DFT results

## one H2O molecule on free-standing graphene with a divacancy whose 4 rim atoms are replaced by O, at the transition state for passing through
r2SCAN+rVV10 results
remark: within the noise
harmonic wavenumber of the guest with the sheet held still (8th highest mode): 64 cm-1

## one CH4 molecule on free-standing monolayer h-BN with a triangular nine-atom hole (six B and three N) whose 9 rim atoms each carry one H, at the transition state for passing through
r2SCAN+rVV10 results
remark: within the noise
harmonic wavenumber of the guest with the sheet held still (13th highest mode): 78 cm-1
harmonic wavenumber of the guest with the sheet held still (14th highest mode): 59 cm-1

## single CO2 molecule on a pristine freestanding hexagonal SiO2 bilayer, at the transition state for passing through
r2SCAN+rVV10 results
harmonic wavenumber of the guest with the sheet held still (highest mode): 2417 cm-1
harmonic wavenumber of the guest with the sheet held still (2nd highest mode): 1351 cm-1
harmonic wavenumber of the guest with the sheet held still (3rd highest mode): 631 cm-1
harmonic wavenumber of the guest with the sheet held still (4th highest mode): 630 cm-1
harmonic wavenumber of the guest with the sheet held still (5th highest mode): 259 cm-1
harmonic wavenumber of the guest with the sheet held still (6th highest mode): 250 cm-1

## lone Br atom on a single substrate-free layer of pristine 2D h-BN, at the transition state for passing through
r2SCAN+rVV10 results
remark: bonds of the sheet break open
harmonic wavenumber of the guest with the sheet held still (highest mode): 313 cm-1
harmonic wavenumber of the guest with the sheet held still (2nd highest mode): 176 cm-1